Simulation summary

According to HSE06, Ga substituting for Al (site 1 of 6) in RhCu3Al6 in P3m1 (1 in 18) has an energy of substitution of 0.20 eV. At the HSE06 level, ordered Cd₀.₂Hg₀.₈S₀.₂Se₀.₈ in Imm2 shows a calculated HOMO-LUMO energy gap ΔEHL of 0.190 eV. At the MACE-MPA-0 (machine-learned potential) level, substitutional Mo on the Mg site in wurtz-stannite Cu₂MgSiS₄ (substituted fraction x = 1/4) shows an energy of substitution of 3.45 eV. At the r²SCAN+D3(BJ) level, TaWO₄ (tantalum tungsten oxide) in Cm shows an avg. interlayer spacing of 4.922 Å. At the OFR2 level, the (010) surface plane of PbGe₂F₆ in C2/m (10.4 Å thick film) shows a calculated bandgap energy of 3.66 eV. According to r2SCAN, the (101̄0) surface plane of intermetallic Sc₄RhCu₂Ga in R3̄m (6.6 Å thick film) has a calculated bandgap energy of 0.00 eV. At the LDA level, the (001) surface of Sr3In2P4 in Pnnm (8.6 Å film) (remark: doubtful: it includes the strain energy of another functional's geometry) shows a surface formation energy of 0.90 J m⁻². According to HISS, Fe substituting for Co in Sr2CoTeO6 in P21/c (1 in 4) (remark: doubtful) has a calculated widest gap in the density of states around EF of 2.802 eV. According to MS-B86bl, Re substituting for Nb in WC-type NbN in P-6m2 (1 in 18) (remark: doubtful: it includes the strain energy of another functional's geometry) has an energy of substitution of 3.31 eV. According to BLYP, the (100) surface of Co3Ag2Cu2 in I4mm (4.0 Å film) has a density of states within about 0.2 eV of the Fermi energy of 0.877 states/eV per atom, a spin polarization ratio near the Fermi energy of -62.07 % and a max. atomic spin moment ms of 1.890 μB. At the PBEsol level, LaCoC₂ (lanthanum cobalt carbide) in Amm2 shows an average volume per atom of 13.2 Å3/atom. At the SevenNet-0 (machine-learned potential) level, Er substituting for Ti in Ba2TiO4 in P21/c (1 in 4) shows an energy of substitution of 2.93 eV. At the TPSS level, Y4HfC3N2 in Cm shows a density of states within about 0.4 eV of the Fermi energy of 0.485 states/eV per atom. At the HSE06 level, the (100) surface of BaAg2Bi2 in P4/nmm (9.9 Å film) shows a density of states within about 0.2 eV of the Fermi energy of 0.417 states/eV per atom. According to evGW0@r²SCAN, HgPbCdMgSe₄ in I4̄ has a calculated bandgap energy of 2.06 eV. According to r²SCAN+SOC, Rb₃KThSe₄ (rubidium potassium thorium selenide) in P1 (remark: doubtful: it includes the strain energy of another functional's geometry) has an energy of mixing ΔE_mix (reference states: K₄ThSe₄ and Rb₄ThSe₄, both in space group C2/m) of 2.032 meV atom⁻¹. According to LDA, Sn₂GeTeSe₃ in Cm has a density of states within about 0.4 eV of the Fermi energy of 0.341 states/eV per atom, a GH of 18.33 GPa, an isotropic Young's modulus in the Voigt–Reuss–Hill (VRH) scheme of 49.11 GPa, an ω_max(Γ) of the simulation cell of 193.4 cm^-1, an energy of mixing ΔE_mix (reference states: Sn₂GeTe₄ and Sn₂GeSe₄, both in space group C2/m) of 6.392 meV atom⁻¹ and a polycrystalline Poisson's ratio ν (Hill average) of 0.339. According to HSE12, the (112̄0) surface plane of VNbCSn in P6̄m2 (7.9 Å thick film) has a work function of 3.89 eV. At the HISS level, the (311) surface plane of diamond cubic Si (9.8-Å-thick slab passivated with hydrogen) shows an ionisation energy of 5.60 eV. According to r²SCAN+SOC, the (100) surface plane of Nb₂Ti₃C₅ (niobium titanium carbide) in C2/m (13.3 Å thick film) has a work function of 3.88 eV. According to PBEsol, Mg4In2N in I41/amd has a formation energy of -0.36 eV atom⁻¹. According to r2SCAN, the (001) surface plane of intermetallic CaNiGa₂ in Cmcm (13.8 Å thick film) has a ⟨dNN⟩ of 2.501 Å, a film thickness (nucleus to nucleus) of 12.72 Å and a minimum atomic pair distance r_min of 2.369 Å. At the DD-PBE0 level, Cs2Pt3S4 in Fmmm shows a calculated widest gap in the density of states around EF of 2.900 eV and a calculated HOMO-LUMO energy gap ΔEHL of 2.900 eV. At the PBEsol level, a neutral vacant Se site (next to 1 Cd and 3 Hg) in ordered Cd₀.₅Hg₀.₅S₀.₅Se₀.₅ in Cm (supercell of 32 atoms) shows an average displacement of first-nearest-neighbor atoms away from the defect site of -0.323 Å and a maximum displacement of a host atom from its unrelaxed position of 1.015 Å.